Simulation summary

TASK predicts that HfZr3S8 (R-3m, No. 166) has a hole mass (harmonic mean over directions) of 0.930 m_e.
r2SCAN gives Ag3ICl2Br6 (C2/m, No. 12) a hole mass (harmonic mean over directions) of 1.102 m_e and an energy of mixing from AgIBr2 and AgClBr2 in the C2/m structure of 4.276 meV/atom.
r2SCAN predicts that BeZn4S5 (I-4m2, No. 119) has a hole mass (harmonic mean over directions) of 0.445 m_e.
PBEsol predicts that BaMgBi2O5 (Immm, No. 71) has a hole mass (harmonic mean over directions) of 0.850 m_e and a highest zone-centre vibration of the computed cell of 767.6 cm⁻¹.
r2SCAN predicts that chalcopyrite ZnSiAs2 (I-42d) has a hole mass (harmonic mean over directions) of 0.193 m_e.
vdW-DF2 predicts that CaFAt (P4/nmm, No. 129) has a hole mass (harmonic mean over directions) of 0.685 m_e.
MGGAC predicts that Li4Y3LuPt4Ge4 (P-43m, No. 215) has a hole mass (harmonic mean over directions) of 0.204 m_e.
PBEsol gives Rb2MgZnAu2Te4 (C222, No. 21) a hole mass (harmonic mean over directions) of 0.588 m_e and an energy of mixing from RbMgAuTe2 and RbZnAuTe2 in the Cmme structure of -0.620 meV/atom.